Simulation summary

SrZnAsI in R3̄m, rhombohedral
functional: optB88-vdW
formation energy from the elements: -1.2 eV/atom

intermetallic W₂RuNi in I4/mmm, tetragonal, cell parameters taken from W₂RuPt
functional: r2SCAN
calculated band gap Eg: 0.0 eV